Simulation summary

ordered ZrS0.5Se1.5 (Pmn21), two-dimensional crystal, 1 layer thick | r2SCAN+rVV10 | computed min. direct gap: 0.950 eV
CrZrCN (R3m) | hybrid DFT (HSE06) (remark: not the ground state) | net magnetic moment μ: 0.7 μB/atom
SrZrTeO6 (P312) | DFT (r2SCAN) | lattice constant a: 5.416 angstrom | c lattice constant: 5.275 angstrom
CaMoSiO5 (C2/c), neutral oxygen vacancy defect (site 3 of 3), supercell size: 32 atoms | hybrid DFT (HSE06) (remark: doubtful) | computed width of the largest electronic gap close to E_F: 1.078 eV | total spin moment per cell: 8 Bohr magnetons